Task: estimate the RPA@PBEsol result for TiCuCoAl in F-43m (remark: doubtful: it includes the strain energy of another functional's geometry).
Answer: E_f -0.4 eV atom⁻¹